Calculations on AgCuGeS3 (space group Cc) with r²SCAN+rVV10 yield a magnetic moment of 0.00 μB per atom.
Calculations on Rh17Nb4Te4 (space group C222) with r2SCAN yield a bulk elastic modulus of 115 GPa.
Calculations on Be13MgSr7As14 (space group P3) with r2SCAN yield a mean atomic volume of 19.6 Å3/atom.
Calculations on Ta17Se3S4 (space group P4/nmm) with r²SCAN+rVV10 yield a crystal elongation from the Wulff construction of 1, an ECS flatness of 5.35, an area fraction of the dominant facet family in the Wulff shape of 73 %, a weighted surface energy of the Wulff shape of 0.80 J m-2, a formation energy at a particle size of 5 nm of -0.372 eV per atom and a sphericity Ψ of the equilibrium particle shape of 0.59.
With r2SCAN, we obtain for Pt4Ga3Ge4 (space group R3m) a theoretical density of 11.12 g/cm^3, a cohesive energy E_c of 4.66 eV per atom and a total DOS at the Fermi energy of 0.227 per eV per atom.
With r²SCAN+rVV10, we obtain for BiSn3In (space group P21/m) a theoretical density of 7.84 g/cm^3, an E_compound − E_competing phases of 130 meV per atom, a cohesive energy E_c of 3.00 eV per atom and a total DOS at the Fermi energy of 0.46 per eV per atom.
With r2SCAN, we obtain for HgAu (space group Pm-3m) a mean atomic volume of 19.6 Å3/atom.
With r2SCAN, we obtain for AuAg3SiO4 (space group P-1) a magnetic moment of 0.00 μB per atom.